α-quartz SiO2, Mg-C pair (Mg_Si–C_Si), charge -2, atom: C with 4 O at 1.28 to 1.46 Å, part of the defect; HSE06 ΔSCF on r2SCAN geometries (remark: such values missed their lab check); core-level C 1s binding-energy shift (relative to C on Si's site at charge 0): -2.86 eV
hydroxylated monoclinic HfO2(-111) surface (2.3 terminal OH/nm², 2.3 bridging OH/nm²), C atom (bonded to H and 2 C) of intact adsorbed hexafluoroacetylacetone (enol), adsorbate coverage of 0.76 per nm²; HSE06 ΔSCF on r2SCAN+rVV10 geometries (remark: not checked against measurements; at best metastable, as a reacted form is lower; a bond of the surface opens); core-level C 1s binding-energy shift (relative to C bonded to H and 2 C in gaseous Hhfac): -2.11 eV